formula, system, method, remark, result
MoO2Cl2/SiH4 thermal ALD of MoSi2 (MoO2Cl2 dosed first) on Si-terminated t-MoSi2(112) (t = tetragonal), "doses: 10 Pa for 2 s then 100 Pa for 10 s, with 5 s purges", a mean-field microkinetic model on RPBE//rev-vdW-DF2 (worse than guessing on published processes), "this model missed its lab check; some by-products' volatility is assumed; saturation is unsure, as dense layers rebuild the surface; no growth of MoSi2, with solid SiO2 favoured; that may be false, as this functional puts deposition too far uphill", net areal density of Mo atoms added per cycle at 200 °C 0.00 atoms/nm²; net areal density of Si atoms added per cycle at 200 °C 0.00 atoms/nm²; net areal density of Mo atoms added per cycle at 300 °C 0.00 atoms/nm²; net areal density of Si atoms added per cycle at 300 °C 0.024 atoms/nm²
molybdenum thermal ALD on the Mo(111) surface by alternating MoF6 and H2O pulses, "doses: 10 Pa for 2 s then 100 Pa for 10 s, with 5 s purges", a mean-field microkinetic model on RPBE//rev-vdW-DF2 (worse than guessing on published processes), "this model missed its lab check; saturation is unsure, as dense layers rebuild the surface; etching; that may be false, as this functional puts deposition too far uphill; etching may be this functional's error", net areal density of Mo atoms added per cycle at 200 °C -220 atoms/nm²; net areal density of Mo atoms added per cycle at 300 °C -130 atoms/nm²; net areal density of Mo atoms added per cycle at 400 °C -290 atoms/nm²